Simulation summary

A Be_In-P_In pair in indium phosphide (InP) was studied in HSE06, where its net spin moment (charge +1) equals 0 μB, its net spin moment (charge 0) equals 1 μB and its net spin moment (charge -1) equals 0 μB.
An Y_La-V_O pair in hexagonal lanthanum oxide was studied in PBE0, where its binding energy (positive if they attract) (Y_La(0) + v_O(+2) → Y_La–v_O(+2)) equals 0.39 eV, its binding energy (positive if they attract) (Y_La(0) + v_O(+1) → Y_La–v_O(+1)) equals 0.13 eV, its binding energy (positive if they attract) (Y_La(0) + v_O(0) → Y_La–v_O(0)) equals 0.12 eV and its binding energy (positive if they attract) (Y_La(0) + v_O(-2) → Y_La–v_O(-2)) equals 0.05 eV.
Within HSE06, a (101) slab of Zn₃SeS₂ (Cc) (Zn₃SeS₂-terminated, with Zn₃SeS₂ beneath, from the bulk band edges) is found to have an electron affinity of 3.58 eV.
The (121) surface of orthorhombic YFeO3 (Pnma) (ending in O over 2 O, O and O) was studied in r2SCAN+U, where its surface energy equals 1.35 J/m².
A (100) slab of Pd₅SnP (P4/mmm) (terminated by a half-occupied layer of Pd₂Sn, with Pd₃P beneath) was studied in r2SCAN, where its outer atoms move out from slab middle (Pd) equals -0.19 Å and its outer atoms move out from slab middle (Sn) equals -0.10 Å.
The P_Si defect in Cu₂CdSiTe₂Se₂ (Fmm2) was studied in r2SCAN+rVV10 with HSE06 band edges, where its unpaired electrons (charge +1) equals 0.00, its unpaired electrons (charge 0) equals 1 and its unpaired electrons (charge -1) equals 0.00.
The Hᵢ defect in high-temperature clinoenstatite (magnesium metasilicate) (under the most favorable growth conditions for the defect) was studied in r2SCAN with HSE06 band edges, where its formation energy with Fermi level in mid gap equals 1.30 eV.
The (001) surface of HfTiN2 (P4/mmm) (ending in TiN over HfN) was studied in r2SCAN, where its work function equals 2.84 eV.
Within r2SCAN, a (0001) slab of strontium digallide (SrGa₂) (P6/mmm) (terminated by 2 Ga, with Sr beneath) is found to have a work function of 4.76 eV.
Within r2SCAN with HSE06 band edges, P on Si's site in chalcopyrite BeSiN2 (I-42d) (in the growth that favours it most) is found to have a formation energy with Fermi level at valence band top (charge +1) of -3.00 eV and a formation energy with Fermi level at valence band top (charge 0) of 1.79 eV.
Within r2SCAN with HSE06 band edges, N on S's site in CdBeS2 (Pna21) (site 4a at 0.05 0.6 0.66) is found to have a transition level above valence band (+1/0) of 0.55 eV, a transition level below conduction band (+1/0) of 3.05 eV, a transition level above valence band (0/-1) of 0.70 eV and a transition level below conduction band (0/-1) of 2.90 eV.
The Nb_Hf defect in ordered Hf₀.₇₅Ti₀.₂₅O₂ (P1̄) (Wyckoff site 2i, x = 0.22, y = 0.79, z = 0.77) was studied in r2SCAN with HSE06 band edges, where its zero phonon line (hole capture at charge 0) equals 3.71 eV, its relaxation energy (hole capture at charge 0) equals 0.47 eV, its mean phonon energy (hole capture at charge 0) equals 83 meV, its lower bound on the Huang Rhys factor (hole capture at charge 0) equals 5.7, its classical barrier to nonradiative capture (hole capture at charge 0) equals 5.61 eV and its emission peak if radiative (hole capture at charge 0) equals 3.24 eV.
Within r2SCAN, a (311) slab of rock-salt cadmium sulfide (Fm3̄m) (terminated by a half-occupied layer of S, with Cd beneath) is found to have a surface energy of 0.49 J/m².
The Sᵢ defect in ScPSe₃S (P1̄) was studied in DD-RSH-CAM, where its transition level above valence band (+2/0) equals 0.53 eV and its transition level below conduction band (+2/0) equals 1.82 eV.
Within r2SCAN, a (102) slab of LaBi₂O₄I (P4/mmm) (O-terminated, with O and LaBi₂I beneath) is found to have an outer atoms move out from slab middle (O) of -0.34 Å.
Within r2SCAN with HSE06 band edges, the Co_Zr defect in monoclinic zirconia is found to have a transition level above valence band (+2/+1) of 0.67 eV, a transition level below conduction band (+2/+1) of 4.54 eV, a transition level above valence band (+1/0) of 0.96 eV, a transition level below conduction band (+1/0) of 4.25 eV, a transition level above valence band (0/-1) of 1.40 eV and a transition level below conduction band (0/-1) of 3.80 eV.
Within r2SCAN with HSE06 band edges, the Hᵢ defect in magnesium peroxide (MgO₂) (Pa3̄) (atomic chemical potentials pinned by the products of host decomposition) (remark: further charges may be stable) is found to have a formation energy with Fermi level in mid gap of 0.00 eV.
The V_Ba× defect in BaAg₂Te₂ (Pnma) (Ba-rich regime) was studied in r2SCAN+rVV10, where its formation energy equals 5.08 eV.
Within r2SCAN with HSE06 band edges, Nb on W's site in Sr3WO6 (R-3) (site 3b at 0 0 0.5) is found to have a zero phonon line (electron capture at charge 0) of 3.63 eV, a relaxation energy (electron capture at charge 0) of 1.31 eV, a mean phonon energy (electron capture at charge 0) of 49 meV, a lower bound on the Huang Rhys factor (electron capture at charge 0) of 26.9, a classical barrier to nonradiative capture (electron capture at charge 0) of 1.04 eV and an emission peak if radiative (electron capture at charge 0) of 2.33 eV.
Within HSE06, O vacancy in Sr6ScAl(BO3)6 (R-3) (site 18f at 0.01 0.26 0.19) is found to have a transition level above valence band (+2/0) of 3.90 eV, a transition level below conduction band (+2/0) of 2.99 eV, a transition level above valence band (0/-1) of 6.11 eV, a transition level below conduction band (0/-1) of 0.78 eV, a transition level above valence band (-1/-2) of 6.49 eV and a transition level below conduction band (-1/-2) of 0.40 eV.
Ge on As's site in Cu6Hg3As4S12 (R3) (site 3a at 0 0 0.31, in the growth that favours it most) was studied in r2SCAN with HSE06 band edges, where its formation energy with Fermi level in mid gap equals 0.47 eV.
Within r2SCAN, a dilute Al solute in YbPdIn₂ (Cmcm) (remark: it replaces In; with a chemical potential of -0.42 eV for the replaced atom) is found to have a heat of solution from its element of -0.38 eV.
A (101̄) slab of Sr₃Cu₃(PO₄)₄ (C2/c) (SrO-terminated, with O, P, O, O, Cu, O, PO, O, O, SrCu, O, O, PO, O, Cu, O, O, P, O, SrO, SrO, O, P, O, O, Cu, O and O beneath) was studied in r2SCAN, where its outer atoms move out from slab middle (Sr) equals -0.31 Å and its outer atoms move out from slab middle (O) equals 0.01 Å.
Within r2SCAN, a (100) slab of LaYV₂O₈ (I4̄m2) (terminated by 2 O, with LaYV₂O₄ beneath, from the bulk band edges) is found to have an electron affinity of 4.36 eV.